First-principles data

Q: What does HSE06 hybrid DFT give for tetragonal IrPdNi₄Ge₄Si₂ [I4mm, tetragonal] ((100) in-plane biaxial strain of +0.8%)?
A: The V/N is 13.8 Å³/atom.